Calculated properties

Formula & Space group & System & Method & Remark & Result \\
\hline
m-HfO2 & - & nickel substituting for hafnium, charge -1, spin 1/2, about C1 symmetry, nucleus: O with 3 Hf at 2.09 to 2.20 Å and 1 Ni at 2.16 Å, 2.16 Å from the atom with the most spin & r2SCAN on HSE06 geometries & the ground state is unsure; in a test radical the isotropic part was over 25% off the all-electron value & isotropic hyperfine parameter a for ¹⁷O -49.3 MHz; anisotropic ¹⁷O hyperfine coupling constant b (A∥ = a + 2b) -11.2 MHz \\
a-In–Ga–Zn–O with cation ratio In:Ga:Zn = 2:2:1 & - & O atom (bonded to 2 In, 1 Ga and 1 Zn; to 2 In and 1 Ga without the defect; 3.89 Å from the defect) at interstitial H (charge +1; as a hydroxyl; nearest metals Zn at 2.4 Å, Zn at 2.4 Å, In at 2.7 Å, In at 3.4 Å and Ga at 3.5 Å) & r²SCAN & such values missed their lab check; a learned potential made the glass & ¹⁷O QCC (C_Q) 3.78 MHz; quadrupolar asymmetry parameter η_Q 0.68 \\
BaAl2Si2 & Cmcm & r2SCAN-optimized geometry with lattice parameters a < c < b & r²SCAN & - & average carrier speed at the Fermi level 5.81 ×10⁵ m/s \\
MeOH adsorbed on Si(111), with one CH3 on each top Si atom & - & molecularly adsorbed at 0.87 per nm² & r2SCAN+rVV10 & - & slab deformation energy 0.00 eV; energy cost of distorting the adsorbate from its free geometry to its adsorbed geometry 0.00 eV; adsorbate-surface interaction energy E_int at the adsorbed geometry -0.20 eV; change in nonlocal dispersion energy on adsorption -0.11 eV; ΔE_ZPE on adsorption 0.02 eV; largest harmonic wavenumber of the adsorbed species 3809 cm^-1 \\
a-Si3N4 with an areal density of 4.3 per nm² for NH2 and 4.3 per nm² for NH & - & reaction Mo(PhEt)2 → Mo(PhEt)* + PhEt (Mo(PhEt)2 = bis(ethylbenzene)molybdenum) at a full inhibitor layer of acetylacetone (enol) (bound by Hacac + NH2* → C5H7O2* + NH3; 3.4 per nm²), less one molecule per cell,, 1.16 nm² supercell, gas pressure 10 Pa & transition-state theory on rev-vdW-DF2//r2SCAN+rVV10 & not checked against measurements; crowded by its periodic images; from a constrained structure, not a true saddle; its edge-sharing tetrahedra may be unusually reactive; one patch of a glass that a learned potential made; the slab has a lower form; the true top may be higher; with estimated vibrations & log₁₀ of the net reaction rate per surface site (s⁻¹) at 150 °C, side reactions ignored -36.3; log₁₀ of the net reaction rate per surface site (s⁻¹) at 250 °C, side reactions ignored -30.1; log₁₀ of the net reaction rate per surface site (s⁻¹) at 350 °C, side reactions ignored -25.8 \\
aqueous-phase [Co(C2H4NO2)2(H2O)2] & - & octahedral, quartet, ligand bound by 2 amine N and 2 carboxyl O; ligand, in any protonation state: glycinate & ωB97M-V/SMD//B3LYP-D4 with no outer waters & - & Co–ligand Wiberg bond order (carboxyl O donor) 0.18; Co–N(amine) Wiberg bond index 0.20; cobalt–water Wiberg bond order (WBO) 0.13 \\
amorphous In-Ga-Zn oxide (In:Ga:Zn = 5:1:6) & - & O atom (bonded to 2 In and 1 Ga; 3.05 Å from the defect) at an O vacancy (charge 0; the missing O was bonded to 3 In; nearest metals In at 1.3 Å, In at 2.2 Å, In at 3.0 Å, Zn at 3.3 Å and In at 3.3 Å) & r²SCAN & not checked against measurements; a learned potential made the glass; includes a lasting rearrangement of the glass; with the core hole its sign may differ & ΔE_B(O 1s, initial state) with respect to the pristine-film O average 0.05 eV; initial-state O 1s core-level shift (CLS) from the same atom's binding energy in the pristine structure 0.31 eV \\
borophosphosilicate glass with a 3:2:14 molar ratio of boron to phosphorus to silicon (model composition Si28B6P4O75) & - & reaction P-O + H2 → P-H + H-O of one molecule with one P-O bond, local environment of one typical 1.56 Å bond: 4 O around the attacked P, 1 P and 1 Si around the departing O, with a 147° bond angle at the latter & r2SCAN on r2SCAN+rVV10 geometries & the same calculation in r2SCAN+rVV10 missed its lab check on reaction energies; the glass is a bond-switching model & overall reaction energy from the free gas molecule and guest-free glass to the product (negative if downhill) 0.26 eV \\
gaseous Mg(iPr-amd)2 & - & name: bis(N,N'-diisopropylacetamidinato)magnesium & ωB97M-V//ωB97X-D3(BJ) & - & positive-ion energy change on relaxing from the neutral's geometry -0.23 eV \\
corundum (Al2O3) & - & carbon substituting for aluminum, charge 0, spin 1/2, about C3 symmetry, nucleus: Al with 6 O at 1.83 to 2.12 Å, 3.17 Å from the atom with the most spin, mean of 3 alike & r2SCAN on HSE06 geometries & - & ²⁷Al nuclear quadrupole coupling constant (NQCC) 4.74 MHz; net unpaired spin inside the atomic Voronoi polyhedron 0.007 electrons \\
transition state of the gas-phase ligand exchange Pt(MeCp)(CH3)3 + SiH3N(CH3)2 → Pt(N(CH3)2)(MeCp)(CH3)2 + SiH3CH3 & - & on the S = 0 spin surface & ωB97X-D3(BJ) & - & forming Si–C bond length 2.15 angstrom; MBO(Si···C) for the bond being formed 0.69 \\
dissociative electron ionisation of an isolated CrO2Br2 molecule giving neutral CrOBr2, O⁺ and 2 outgoing electrons & - & - & ωB97M-V//ωB97X-D3(BJ) & not checked against measurements; unsure, as CCSD(T) disagrees; the double hybrid and the other functionals disagree & thermochemical onset at 0 K 17.20 eV \\
aqueous conversion of [In(C2H6O7P2)(OH)(H2O)3] (octahedral, singlet, ligand bound by 2 phosphoryl O, protonated at alcohol O and phosphoryl O ×2) to [In(C2H6O7P2)(OH)(H2O)4] (octahedral, singlet, ligand bound by 1 phosphoryl O, protonated at alcohol O and phosphoryl O ×2) & - & balanced by liquid water; ligand, in any protonation state: 1-hydroxyethane-1,1-diphosphonate & ωB97M-V/SMD//B3LYP-D4 with no outer waters & not checked against measurements & ΔG°(25 °C) 21.4 kJ/mol \\
clean CoSi2(111) surface with Si–Co–Si trilayer termination & - & N atom (bonded to 2 C and Sn) of intact adsorbed Sn(NMe2)4, adsorbed at an areal density of 0.91/nm² & r2SCAN+rVV10 & partly dissociated, with a bond stretched by over 18%; at best metastable, as a reacted form is lower & N–C bond length 1.45 angstrom; N–Sn bond length 2.07 angstrom; height relative to the topmost heavy atom of the surface before adsorption 4.0 angstrom \\
O vacancy near the Si(001)/SiO2 boundary (model no. 2) & - & 1.4 Å into the Si from interface 1, total charge 0, reaction: Si-Si + H2O → Si-OH + H-Si & r2SCAN+rVV10 & one path at one site in one model; may include a change elsewhere in the stack; not checked against measurements & initial-state energy relative to the isolated neutral site and gas-phase H2O -0.40 eV; TS energy referenced to the separated reactants, neutral site and gas-phase H2O 0.87 eV; E_FS − E(site⁰) − E(H2O, gas) -0.47 eV \\
otherwise H-covered Si0.75Ge0.25(001)-2×1, strained to the lattice of Si (−1.0%) & - & reaction Ge2H6(g) → GeH3* + GeH3* (dissociative adsorption) at the two atoms of one dimer (bare Ge and bare Ge), 2.36 nm² cell & RPBE//r2SCAN+rVV10 & not checked against measurements; one random arrangement of the alloy; other bonds change too; the product isn't quite the equation's & energy change on going from the separated reactants to the product 0.17 eV \\
GaN(0001), with OH on three in four of the top Ga atoms and H2O on the rest & - & reaction OH* + aniline → NHPh* + H2O, 1.05 nm² cell & optB88-vdW//r2SCAN+rVV10 & r2SCAN+rVV10 missed its lab check on barriers; other bonds change too; the polar slab has an unscreened field; the slab has a lower form & surface reaction barrier starting from the adsorbed state 1.27 eV; apparent activation energy relative to the separated reactants 0.44 eV \\
fluorinated silica glass (SiOF) at 7 at.% F (simulated as Si36F8O68) & - & one Kr atom & transition-state theory on rev-vdW-DF2 on r2SCAN+rVV10 geometries & not checked against measurements; the glass is a bond-switching model; uncertain by an order of magnitude or more; a real film may be far more permeable & decadic logarithm of the gas permeability coefficient in mol/(m s Pa), low-concentration limit, 200 °C, median of 5 model cells -25.2; decadic logarithm of the gas permeability coefficient in mol/(m s Pa), low-concentration limit, 400 °C, median of 5 model cells -21.9; decadic logarithm of the gas permeability coefficient in mol/(m s Pa), low-concentration limit, 900 °C, median of 5 model cells -18.6 \\
an O vacancy in amorphous In-Ga-Zn oxide (In:Ga:Zn = 5:1:3) & - & - & r²SCAN & a learned potential made the glass; not checked against measurements & σ of the lowest one-hop vacancy barrier over sites, charge +2 0.32 eV \\
amorphous TiO2 with 4.1 OH per nm² & - & reaction [C6H5N]H* + Hf(NMe2)4 → [C6H5N]Hf(NMe2)3* + HNMe2 (Hf(NMe2)4 = tetrakis(dimethylamido)hafnium) at a full inhibitor layer of aniline (bound by aniline + OH* → C6H6N* + H2O; 2.7 per nm²), less one molecule per cell,, 1.46 nm² cell, gas at 10 Pa & transition-state theory on r2SCAN+rVV10 & not checked against measurements; one patch of a glass that a learned potential made; with estimated vibrations & log10 of the first-order pre-exponential factor for reaction of the adsorbed species in s⁻¹ at 250 °C 13.1; log10 of the rate constant from the adsorbed state in s⁻¹ at 250 °C -3.2 \\
NbF* dissociation to Nb* and F* on the Si-terminated NbSi2(10-12) surface & - & - & optB88-vdW//rev-vdW-DF2 & the same calculation in rev-vdW-DF2 missed its lab check; the saddle has no imaginary mode on a rigid slab; an earlier saddle may be higher; the top lies below the separated reactants or products & barrier height from the adsorbed reactant to the transition state 0.82 eV \\
splitting of surface-bound SiH3CH3 into adsorbed SiH2CH3 and one hydrogen adatom on the silicon-terminated (112) face of tetragonal MoSi2 precovered with 14.5 fluorine atoms per square nanometer & - & surface cell area 1.24 nm² & optB88-vdW//rev-vdW-DF2 & not checked against measurements; the surface itself rearranges; the layer has a lower arrangement that the search missed; may include a further rebuilding of the surface & reaction energy relative to isolated adsorbed species, without coadsorbate interactions -0.07 eV \\
TiN (100), bare & - & MoOCl4 adsorbed on a full inhibitor layer of butanal (bound by butanal → C4H7O* + ½ H2; 5.6 per nm²), 1.78 nm² supercell, gas pressure 10 Pa & transition-state theory on rev-vdW-DF2//r2SCAN+rVV10 & not checked against measurements; each molecule is taken to wait as the bound ion; the adsorbed precursor is ionized, so this holds only at about one per cell; with estimated vibrations & log10(equilibrium coverage) of the molecularly adsorbed species at 400 °C, as a fraction of sites and with reactions neglected -3.2 \\
the gas-phase dissociative ionization e⁻ + tBu → Me2C=CH2⁺ + H + 2 e⁻ & - & parent molecule: tert-butyl radical & CCSD(T)//ωB97X-D3(BJ) & not checked against measurements & thermochemical onset at 0 K 10.66 eV \\
pair of neutral Rh and Ba atoms in vacuum & - & lowest electronic state found, relative to the separated-atom limit & scalar-relativistic MP2 & not checked against measurements; far from CCSD(T), as second order isn't enough & pair interaction energy at an interatomic distance of 1.6 Å 10.18 eV; pair interaction energy at an interatomic distance of 1.8 Å -0.351 eV \\
amorphous InGaZnO4 & - & O atom (of a hydroxyl; neighbours Zn at 2.02 Å (which has 5 O), Zn at 2.08 Å (4 O), In at 2.39 Å (6 O); H at 0.979 Å; 0.98 Å from the defect) at interstitial H (charge +1; as a hydroxyl; nearest metals Zn at 2.4 Å, Zn at 2.5 Å, Zn at 2.5 Å, In at 2.7 Å and Ga at 2.9 Å) & r2SCAN with a full core hole & such values missed their lab check; a learned potential made the glass & change in oxygen K-edge X-ray absorption onset energy from that of the same atom without the defect 1.92 eV; O K-edge NEXAFS centroid shift referenced to the same atom without the defect 0.82 eV \\
oxygen-deficient Ca-doped rutile TiO2 (2 Ti-site Ca and 2 O vacancies in 8 f.u.) & - & lowest arrangement found, stress-free, space group Ima2, the ideal rutile cell's axes a ≤ b & PBEsol on r2SCAN+rVV10 geometries & not checked against measurements; the rutile cell is probably only metastable; the rutile cell is partly reconstructed & average BEC of O along a -2.47 e; avg. O Born effective charge (BEC, bb component) -2.47 e; avg. O Born effective charge (BEC, cc component) -2.82 e \\
gaseous TiCl3(SMe) & - & name: trichloro(methanethiolato)titanium & binary-encounter-Bethe (BEB) theory on Hartree-Fock orbitals with an ωB97M-V threshold & not checked against measurements; Hartree-Fock's electronic state may differ from DFT's & total ionization cross section at an incident electron energy of 70 eV 17.8 Å²; total ionization cross section at an incident electron energy of 100 eV 17.2 Å²; total ionization cross section at an incident electron energy of 200 eV 13.5 Å²; total ionization cross section at an incident electron energy of 500 eV 7.83 Å²; total ionization cross section at an incident electron energy of 1000 eV 4.73 Å² \\
F-terminated β-Ga2O3(010) (11.6 F/nm²) & - & reaction GaCl2* + F* → Ga vacancy + GaFCl2(g) at a top Ga atom (originally bonded to 3 F and 2 O), 1.37 nm² surface cell & rev-vdW-DF2//r2SCAN+rVV10 & not checked against measurements; a state may be metastable; the surface is metastable, as it has a lower form & desorption energy (E_des) of the etch product 3.65 eV \\
interstitial N at the metastable form of the coincidence interface of NiAl(110) with N-terminated wurtzite AlN(000-1) & - & one solute per 0.93 nm² of interface, lattice-matched at 8:11 surface cells with a 12.4° twist, mismatch strain of 3.7% and -2.7% taken up by AlN & PBEsol & the same calculation in r2SCAN missed its lab check; an idealized interface, with no sites tried inside the AlN; the clean interface may be only metastable; the conductor would break within itself first; the fracture surfaces are metastable; includes a transfer of charge that parted faces wouldn't have & Rice-Wang strengthening energy per solute atom (positive = strengthening, negative = embrittling), solute remaining on the AlN surface -0.50 eV \\
a-In–Ga–Zn–O with cation ratio In:Ga:Zn = 3:1:2 & - & O atom (bonded to 2 In and 1 Zn; to 3 In and 1 Zn without the defect; 2.60 Å from the defect) at an O vacancy holding one H (charge +1; as H on metal; the missing O was bonded to 2 In and 1 Ga; nearest metals Ga at 1.8 Å, In at 2.2 Å, In at 2.4 Å, Ga at 3.4 Å and Zn at 3.5 Å) & r²SCAN & such values missed their lab check; a learned potential made the glass & ¹⁷O QCC (C_Q) 5.11 MHz; quadrupolar asymmetry parameter η_Q 0.23 \\
otherwise H-covered Si0.25Ge0.75(001)-2×1 & - & reaction Si2H6(g) → SiH3* + SiH3* (dissociative adsorption) at the two atoms of one dimer (bare Si and bare Si), 2.51 nm² cell & rev-vdW-DF2//r2SCAN+rVV10 & not checked against measurements; one random arrangement of the alloy & reactant adsorption energy (negative if bound) -0.40 eV; energy change on going from the separated reactants to the product -2.39 eV \\